DFT results

aqueous oxidation of the Si-Sb bond of SiH2(OH)-SbH2 (a cluster model of antimony-doped silicon) by ClO⁻, 3 further explicit waters, etchant at 1 mol/L, one-step oxidation by ωB97M-V/SMD//B3LYP-D4 (remark: this method missed its lab check) -> electronic energy of the reactant complex relative to the separated reactants -43.5 kJ/mol, electronic energy of the transition state relative to the separated reactants (Si-O forms, Sb-O forms, Si-Sb breaks and O-Cl breaks) -28.3 kJ/mol, electronic energy of the product complex relative to the separated reactants -462.9 kJ/mol
Ge-Ge bond cleavage in Ge(GeH3)3-GeH3 (a cluster model of germanium) by NH2O⁻ in aqueous solution, 3 further explicit waters, etchant at 1 mol/L, direct path with no adduct by ωB97M-V/SMD//B3LYP-D4 (remark: this method missed its lab check) -> electronic energy of the reactant complex relative to the separated reactants -32.5 kJ/mol, electronic energy of the intermediate relative to the separated reactants (with the bond broken and a new group on the center) 28.4 kJ/mol, electronic energy of the second transition state relative to the separated reactants (H transfer) 86.1 kJ/mol, electronic energy of the product complex relative to the separated reactants 6.4 kJ/mol
the aqueous cleavage of the Si-O bond of Si-OH at a corner of the cage Si4O6, whose other corners bear H (a cluster model of SiO2) by OH⁻, 3 further explicit waters, etchant at 1 mol/L, associative path by ωB97M-V/SMD//B3LYP-D4 (remark: this method missed its lab check) -> electronic energy of the reactant complex relative to the separated reactants -108.9 kJ/mol, electronic energy of the first transition state relative to the separated reactants (Si-O forms and 2 H transfers) -42.3 kJ/mol, electronic energy of the first intermediate relative to the separated reactants (adduct) -110.1 kJ/mol, electronic energy of the second transition state relative to the separated reactants (Si-O forms and 2 H transfers) -43.5 kJ/mol, electronic energy of the second intermediate relative to the separated reactants (adduct) -93.8 kJ/mol, electronic energy of the third transition state relative to the separated reactants (Si-O breaks) -88.5 kJ/mol
aqueous cleavage of the Ga-O bond of Ga(OH)2(H2O)-OSn(OH)3 (a cluster model of an oxide of In, Ga, Zn or Sn, such as IGZO or ITO) by acid hydrolysis with H3O⁺, 3 further explicit waters, etchant at 1 mol/L, hydrolysis by ωB97M-V/SMD//B3LYP-D4 (remark: this method missed its lab check; a structure keeps a stray imaginary mode; includes the metal's uptake of water; the metal may hold too few waters; forms with a further bridge, which can be much lower, were left out) -> electronic energy of the reactant complex relative to the separated reactants -164.4 kJ/mol
cleavage of the Si–N bond of the silicon nitride cluster model Si(NH2)2(OH)-NHSiH3 by HF in aqueous solution, 6 further explicit waters, etchant at 1 mol/L, associative path by ωB97M-V/SMD//B3LYP-D4 (remark: this method missed its lab check) -> electronic energy of the reactant complex relative to the separated reactants -84.8 kJ/mol, electronic energy of the first transition state relative to the separated reactants (Si-O forms) -68.2 kJ/mol, electronic energy of the first intermediate relative to the separated reactants (adduct) -89.4 kJ/mol, electronic energy of the second transition state relative to the separated reactants (H transfer) -80.8 kJ/mol, electronic energy of the second intermediate relative to the separated reactants (adduct) -81.7 kJ/mol, electronic energy of the third transition state relative to the separated reactants (H transfer) -75.4 kJ/mol
aqueous-phase hydrolysis of the Mo-O linkage by H3O⁺ in the MoO2(OH)-OMoO2OH cluster representing MoO3, no further explicit waters, etchant at 1 mol/L, hydrolysis by ωB97M-V/SMD//B3LYP-D4 (remark: this method missed its lab check; includes the metal's uptake of water; the metal may hold too few waters; with so few waters the separated reactants lie too high, so the etchant seems too reactive; forms with a further bridge, which can be much lower, were left out) -> electronic energy of the reactant complex relative to the separated reactants -46.0 kJ/mol, electronic energy of the transition state relative to the separated reactants (Mo-O breaks) -0.7 kJ/mol, electronic energy of the product complex relative to the separated reactants 0.9 kJ/mol
the aqueous cleavage of the Si-O bond of Si(CH3)2-O in the ring Si(CH3)2O(SiH2O)3 (a cluster model of a low-k organosilicate) by HF with H3O⁺, 3 further explicit waters, etchant at 1 mol/L, its parts already together, direct path with no adduct by ωB97M-V/SMD//B3LYP-D4 (remark: this method missed its lab check) -> electronic energy of the reactant complex relative to the separated reactants -38.4 kJ/mol, electronic energy of the transition state relative to the separated reactants (Si-F forms, Si-O breaks and 3 H transfers) 23.0 kJ/mol, electronic energy of the product complex relative to the separated reactants -53.9 kJ/mol
aqueous cleavage of the B-O bond of BF2-OSi(OH)3 (a cluster model of borosilicate glass) by F⁻ with NH4⁺, 3 further explicit waters, etchant at 1 mol/L, its parts already together, associative path by ωB97M-V/SMD//B3LYP-D4 (remark: this method missed its lab check) -> electronic energy of the reactant complex relative to the separated reactants -60.2 kJ/mol, electronic energy of the intermediate relative to the separated reactants (adduct) -123.9 kJ/mol, electronic energy of the second transition state relative to the separated reactants (B-F forms, B-O breaks and H transfer) -40.7 kJ/mol, electronic energy of the product complex relative to the separated reactants -140.6 kJ/mol
aqueous cleavage of the Sn-O bond of Sn(CH3)(OH)2-OSn(OH)2CH3 (a cluster model of a tin-oxo resist) by F⁻, 3 further explicit waters, etchant at 1 mol/L, a path on which the metal first binds the new group by ωB97M-V/SMD//B3LYP-D4 (remark: this method missed its lab check; includes the metal's uptake of water; the metal may hold too few waters; forms with a further bridge, which can be much lower, were left out) -> electronic energy of the reactant complex relative to the separated reactants -82.1 kJ/mol, electronic energy of the product complex relative to the separated reactants -96.5 kJ/mol
aqueous-phase hydrolysis of the In-O linkage by H3O⁺ in the InCl2(H2O)-OIn(OH)2(H2O) cluster representing In2O3, 3 further explicit waters, etchant at 1 mol/L, hydrolysis by ωB97M-V/SMD//B3LYP-D4 (remark: this method missed its lab check; includes the metal's uptake of water; the metal may hold too few waters; forms with a further bridge, which can be much lower, were left out) -> electronic energy of the reactant complex relative to the separated reactants -158.7 kJ/mol, electronic energy of the transition state relative to the separated reactants (In-O breaks) -111.3 kJ/mol, electronic energy of the product complex relative to the separated reactants -132.2 kJ/mol
the aqueous cleavage of the Si-O bond of Si(OH)2-O in the ring Si(OH)2O(SiH2O)4 (a cluster model of SiO2) by F⁻ with NH4⁺, 3 further explicit waters, etchant at 1 mol/L, its parts already together, associative path by ωB97M-V/SMD//B3LYP-D4 (remark: this method missed its lab check) -> electronic energy of the reactant complex relative to the separated reactants -66.1 kJ/mol, electronic energy of the first transition state relative to the separated reactants (Si-F forms) -42.7 kJ/mol, electronic energy of the intermediate relative to the separated reactants (adduct) -60.6 kJ/mol, electronic energy of the second transition state relative to the separated reactants (Si-O breaks) -21.0 kJ/mol, electronic energy of the product complex relative to the separated reactants -43.4 kJ/mol
the aqueous oxidation of the Ge-Se bond of GeH2(OH)-SeGeH3 (a cluster model of GeSe) by H2O2, 3 further explicit waters, etchant at 1 mol/L, multistep oxidation by ωB97M-V/SMD//B3LYP-D4 (remark: this method missed its lab check) -> electronic energy of the reactant complex relative to the separated reactants -36.1 kJ/mol, electronic energy of the first intermediate relative to the separated reactants (with the bond whole after the oxidant has split) -127.4 kJ/mol, electronic energy of the second transition state relative to the separated reactants (2 H transfers) -109.6 kJ/mol, electronic energy of the second intermediate relative to the separated reactants (with the bond whole after the oxidant has split) -154.6 kJ/mol, electronic energy of the third transition state relative to the separated reactants (Ge-O forms, Ge-Se breaks and H transfer) -125.1 kJ/mol, electronic energy of the product complex relative to the separated reactants -229.7 kJ/mol